- aluminum nitride AlN, hafnium atom occupying an aluminum lattice site, charge 0, spin 1/2, about Cs symmetry, nucleus: Al with 4 N at 1.87 to 1.90 Å, 5.27 Å from the atom with the most spin: PBEsol on HSE06 geometries ²⁷Al quadrupolar coupling constant 2.03 MHz, spin density integrated over the atom's Voronoi cell 0.008 electrons
- sapphire (Al2O3), gallium–yttrium complex (Ga(Al)–Y(Al)), charge +1, spin 1/2, about C1 symmetry, nucleus: Al with 6 O at 1.84 to 1.98 Å, 1.87 Å from the atom with the most spin: DFT-HSE06 ²⁷Al quadrupolar coupling constant -2.32 MHz, η 0.25, spin density integrated over the atom's Voronoi cell -0.008 electrons, atomic s spin population ρs (PAW sphere) -0.002 electrons, l = 1 component of the spin population in the atom's PAW sphere -0.005 electrons, d-projected spin magnetization within the atom's PAW sphere -0.001 electrons